When 2H-SiGe is calculated with GFN1-xTB (tight binding), the energy difference ΔE with respect to the Cm phase is 12.83 meV/atom.
When MgZnO2 (P3m1) is calculated with PBE (remark: doubtful: it includes the strain energy of another functional's geometry), the energy difference ΔE with respect to the Cm phase is -1.71 meV/atom.
When wurtzite carborundum (starting prototype: wurtzite) is calculated with PET-OMat-S (machine-learned potential), the energy difference ΔE with respect to the Cm phase is -593.0 meV/atom.
We ran revPBE on wurtzite GeC (P63mc) (remark: doubtful: it includes the strain energy of another functional's geometry) and found that its energy difference ΔE with respect to the Cm phase is -306.1 meV/atom.